First-principles data

HISS gives a near-interfacial O vacancy in the Al2O3/In0.5Ga0.5As(001) heterostructure (As-terminated substrate) (1.8 Å inside the amorphous Al2O3 layer from interface 1, the top As-terminated (001) In0.5Ga0.5As face) (remark: one site in one model; shallow levels aren't counted) a stable charge from the valence band maximum to the conduction band minimum of In0.5Ga0.5As of 0.00 e.